First-principles data

* monoclinic Na2Hg2IrO6 (space group C2/m): r2SCAN volume 15.3 Å³ per atom
* Y8P3OSe4 (space group R-3m): r2SCAN plasma frequency 3.23 eV, rms Fermi velocity 5.07 ×10⁵ m/s, resistivity times mean free path 26.0 ×10⁻¹⁶ Ω m², lowest plasma frequency 2.57 eV, highest plasma frequency 3.52 eV, resistivity times mean free path along best axis 22.4 ×10⁻¹⁶ Ω m²
* cubic CeRu4P12 (space group Im-3): r2SCAN electron effective mass 3.70 electron masses
* cubic LiCr2S4 (space group Fd-3m): r2SCAN magnetisation 0.47 T, spin polarisation at Fermi level 91 %
* cubic La4Ir3 (space group I-43d): r2SCAN wavelength (dip in reflectance) 580 nm, reflectance (dip in reflectance) 49 %
* Ni2SiO4 (space group Fd-3m): r²SCAN+U shifted to the HSE06 gap refractive index at long wavelengths 1.89, electronic permittivity 3.59, refractive index at 589 nm 1.92, Abbe number 44, onset of direct absorption at 1 per μm 5.32 eV, computed onset above band gap 0.39 eV; vs experiment: Ni2SiO4 (orthorhombic, Pnma): refractive index = 2.019 (at 589 nm, greatest principal value)
* Co5NiIr6 (space group Immm): r2SCAN mean Bader basin volume (Co) 9.5 Å³, mean Bader basin volume (Ni) 9.7 Å³, mean Bader basin volume (Ir) 15.8 Å³
* orthorhombic CaYSn2 (space group Pmc21): r2SCAN states at the Fermi level 0.64 per eV per atom
* orthorhombic ordered Hf0.5Ti0.5Ir (space group Cmcm): r2SCAN colour CIELAB (L*) 77, colour CIELAB (a*) 0.00, colour CIELAB (b*) 4, colour CIELAB (C*) 4
* orthorhombic RbTl4Br5 (space group Immm): r²SCAN+rVV10 shifted to the HSE06 gap refractive index at 589 nm (along a) 2.17, refractive index at 589 nm (along b) 2.19, refractive index at 589 nm (along c) 2.17
* TaNbMn2 (space group Fm-3m): r2SCAN states at the Fermi level per eV per atom of its element (Ta 5d) 0.16, states at the Fermi level per eV per atom of its element (Nb 4d) 0.20, states at the Fermi level per eV per atom of its element (Mn 3d) 0.28
* orthorhombic MgRhZn (space group Amm2): r2SCAN colour CIELAB (L*) 79, colour CIELAB (a*) 1, colour CIELAB (b*) 6, colour CIELAB (C*) 6
* trigonal K3AgCd2F9 (space group P-3m1): r2SCAN electrons per atom (filled shells, K 3p) 6.0, band centre from the Fermi level (filled shells, K 3p) -12.58 eV, electrons per atom (filled shells, Ag 4d) 9.4, band centre from the Fermi level (filled shells, Ag 4d) -2.83 eV, electrons per atom (filled shells, Cd 4d) 9.9, band centre from the Fermi level (filled shells, Cd 4d) -6.56 eV
* hexagonal HoRe2 (space group P63/mmc): r2SCAN bulk modulus 219 GPa
* monoclinic Rb2SmTbO4 (space group P2/m): HSE06 (remark: 4f levels left out) computed band gap 4.92 eV
* C8H10Cd2N4O10S (space group P-1): r²SCAN+rVV10 electron effective mass 7.20 electron masses
* rhombohedral Mg8Au6Al (space group R-3): r2SCAN interband ε2 (3 eV) 11, interband ε2 (5 eV) 4.0
* monoclinic Hf8MnCo2 (space group C2/m): r2SCAN magnetic moment 0.00 μB per atom
* orthorhombic ZnGa2Al2 (space group Ibam): r2SCAN field gradient Vzz (Zn) 5.01 ×10²¹ V/m², field gradient's asymmetry (Zn) 0.74, quadrupole coupling size (Zn) 14.8 MHz, highest NQR line (Zn) 4.09 MHz, field gradient Vzz (Ga) -4.70 ×10²¹ V/m², field gradient's asymmetry (Ga) 0.07
* rhombohedral La6CoRh (space group R-3): r2SCAN shear modulus 12.1 GPa, Young's modulus 32.4 GPa, Poisson ratio 0.34, density 6.09 g/cm³, hydrostatic bulk modulus 33.9 GPa, universal anisotropy index 0.75
* BaTb2Te4 (space group Pnma): r²SCAN+rVV10 bulk over shear modulus 1.96, longitudinal sound speed 3.39 km/s, transverse sound speed 1.87 km/s, mean sound speed 2.08 km/s, Debye temperature 189 K, minimum lattice thermal conductivity 0.37 W/(m K)
* GaMoO4F (space group P4/nmm): r2SCAN shear modulus 50.6 GPa, Young's modulus 131 GPa, Poisson ratio 0.30, density 4.52 g/cm³, hydrostatic bulk modulus 104 GPa, universal anisotropy index 0.46
* tetragonal Ca5Mg4In (space group P4/mmm): r2SCAN volume 30.6 Å³ per atom
* trigonal NiNpCl6 (space group P-31m): r²SCAN+U+rVV10 formation energy -1.64 eV per atom
* monoclinic Ag2CuSnSe3S (space group Cm): r²SCAN+rVV10 width of hyperbolic range 0.07 eV, mean interband ε2 from 800 to 2500 nm 6.2
* triclinic C14H26N2O10 (space group P1): r²SCAN+rVV10 elastic constant (C24) 0.4 GPa, elastic constant (C25) 0.8 GPa, elastic constant (C26) -2.0 GPa, elastic constant (C34) 13.0 GPa, elastic constant (C35) -4.6 GPa, elastic constant (C36) 1.6 GPa
* orthorhombic BaSr3Pt (space group Pmn21): r²SCAN+rVV10 volume 46.3 Å³ per atom
* triclinic GaH4Br (space group P1): r²SCAN+rVV10 shifted to the HSE06 gap refractive index at 589 nm (at 12° from c) 1.79, refractive index at 589 nm (at 28° from a) 2.04, refractive index at 589 nm (at 24° from b) 2.08
* rhombohedral Mg2Pt3Ge2 (space group R3m): r2SCAN unscreened plasma energy of free electrons 4.21 eV, least unscreened plasma energy over polarisations 3.87 eV, lowest plasmon 17.00 eV, plasmonic quality −ε1/ε2 at 633 nm 0.46, sunlight absorbed by an opaque piece 40 %, daylight through a 10 nm film 32 %
* monoclinic Rb3Sm2AcTe6 (space group C2/m): r²SCAN+rVV10 shifted to the HSE06 gap refractive index at long wavelengths 2.42, electronic permittivity 5.86, refractive index at 589 nm 2.69, birefringence at long wavelengths 0.141, birefringence at 589 nm 0.246, onset of direct absorption at 1 per μm 2.74 eV
* NaBiCdO4 (space group Imma): r2SCAN distance to the next valence band 0.05 eV
* monoclinic ZrOSCl6 (space group P21/c): r²SCAN+rVV10 electrons per atom (filled shells, Cl 3p) 5.3, band centre from the valence band top (filled shells, Cl 3p) -1.49 eV